First-principles data

At the HSE level, TiNbC (P3m1) (P3m1-ordered, unlike-pair fraction 50%) (remark: doubtful: it includes the strain energy of another functional's geometry) shows a relative energy vs. the P3̄m1 ordering with 12% heteroatomic pairs of 19.57 meV per atom.